| Formula | Space group | Method | Volume per atom [Å^3/atom] |
|---|---|---|---|
| AlNOF<sub>4</sub> | P4bm | r2SCAN+rVV10 | 11 |
| Sc<sub>3</sub>As<sub>2</sub>S | P6<sub>3</sub>/mmc | r²SCAN | 20 |